formula  symmetry  theory  Ps [μC cm⁻²]
Na2Hf(OH)6  R-3  r²SCAN+rVV10, at 0 K, by one route  0.0
WO3  P63  LDA, at 0 K, by one route  62.4
příbramite (CuSbSe2)  -  r²SCAN+rVV10, at 0 K, by one route  0.0
Na4Mg4Bi3Sb  Pmc21  r²SCAN+rVV10, at 0 K, by one route  11.0